Crystal; Case; Theory; Result
the gas-phase ligand exchange RhCl(PF3)2 + AlI3 → RhI(PF3)2 + AlClI2; -; ωB97X-D3(BJ); "distance between the Rh and Cl atoms of the reacting bond in the first reactant 2.26 angstrom; first-reactant Mayer bond order for the Rh–Cl bond that undergoes reaction 0.86; net charge on the Rh atom in reactant 1 by Hirshfeld partitioning 0.13 e; separation between the Al and I atoms of the second reactant's reacting bond 2.43 angstrom; Mayer bond order in reactant 2 of the Al–I bond involved in the reaction 1.29; Hirshfeld partial charge on the Al atom of the second reactant 0.35 e"
gaseous RhCl2(NH2)⁺; doublet, cation of: amidodichlororhodium; ωB97X-D3(BJ); "Rh–Cl distance (center to ligand) 2.112 angstrom; Rh–N distance 1.761 angstrom; θ_Cl-Rh-Cl 132 deg; chlorine–rhodium–nitrogen angle 114 deg"
vapor-phase ligand metathesis of RhCl(PF3)2 with Zn(C2H5)2 giving Rh(C2H5)(PF3)2 and Zn(C2H5)Cl; -; ωB97X-D3(BJ); "distance between the Rh and Cl atoms of the reacting bond in the first reactant 2.26 angstrom; first-reactant Mayer bond order for the Rh–Cl bond that undergoes reaction 0.86; net charge on the Rh atom in reactant 1 by Hirshfeld partitioning 0.13 e; separation between the Zn and C atoms of the second reactant's reacting bond 1.96 angstrom; Mayer bond order in reactant 2 of the Zn–C bond involved in the reaction 0.97; Hirshfeld partial charge on the Zn atom of the second reactant 0.48 e"